Formula & Symmetry & System & Functional & Remark & Nb-N bond length (most elongated bond of this type) under a shear strain of 17.5% [angstrom] & Nb-N bond length (most elongated bond of this type) under a shear strain of 21% [angstrom] & Nb-N bond length (most elongated bond of this type) under a shear strain of 24.5% [angstrom] & Nb-N bond length (most elongated bond of this type) under a shear strain of 28% [angstrom] & Nb-N bond length (most elongated bond of this type) under a shear strain of 29.9% [angstrom] & Nb-N bond length (most elongated bond of this type) under a shear strain of 31.5% [angstrom] \\
\hline
NbN & Fm-3m & shear plane (111), shear direction [-1-12], remaining stresses zero & DFT-r2SCAN & in r2SCAN the structure is unstable, or nearly so, even before it's strained & 2.356 & 2.392 & 2.429 & 2.471 & 2.498 & 2.521 \\